Within DFT (r2SCAN), P replacing Ni at the (110) twin boundary in NiSi with the MnP structure (substituted for the most compressed Ni atom, one solute atom per 0.68 nm² of grain boundary) (remark: not checked against measurements) is found to have an impurity segregation energy with respect to a substitutional lattice site in bulk NiSi (negative if bound) of -0.05 eV.